DFT results

According to r²SCAN, monoclinic LaRhWO6 (P2_1/m) (non-spin-polarized) has a cell volume per atom of 13.1 Å³/atom.
According to r2SCAN+rVV10, monoclinic ordered Ta0.5Nb0.5GeAs3 (Cm) has a theoretical density of 7.09 g/cm^3, an energy relative to competing phases of 170 meV atom⁻¹, a crystal binding energy relative to isolated atoms of 4.37 eV per atom and a D(EF) of 0.15 per eV per atom.
According to a learned potential, harmonic, on a structure that the potential relaxed and DFT didn't, triclinic Bi4O2(SO4)S3 (P-1) has a lowest zone-center optical phonon frequency (MLIP, imaginary shown as negative) of 16 cm⁻¹, an ω_max(Γ) (MLIP, no LO-TO splitting) of 1170 cm⁻¹, a minimum phonon frequency over cell-doubling q-points with a machine-learned interatomic potential (negative values denote imaginary frequencies) of -35 cm⁻¹, a largest imaginary phonon frequency from a machine-learning potential (given as negative, 0 if none) of -35 cm⁻¹ and a phonon ω_max (MLIP) of 1172 cm⁻¹.
According to r²SCAN, LaCo2C2 (P4/mbm) has a site magnetic moment (max.) of 0.57 Bohr magnetons, a magnetization of 0.00 T, an absolute value of the spin polarization at EF of 0.00 % and an energy by which FM order is favored over the best competing order of -15.7 meV per magnetic atom.
At the r²SCAN level, monoclinic P2SeS4 (C2/c) shows a compression modulus of 8 GPa.
According to r²SCAN, orthorhombic Mg3MnRu3Sb3O20 (Cmm2) has a compression modulus of 200 GPa.
According to r²SCAN, tetragonal NiPd5In2 (P4/nmm) has a heat of formation of -0.41 eV per atom.
At the r²SCAN level, orthorhombic V2O3 (Fddd) (element: Li) shows an average binding energy Eb of Li inserted into the lattice voids of 2.17 eV, an average open-circuit voltage (OCV) for Li insertion of 2.17 V, a volume expansion upon Li insertion of 2.7 %, a lithium uptake in atoms per formula unit of 0.5 and an energy of the Li-filled structure relative to competing phases of 18 meV atom⁻¹.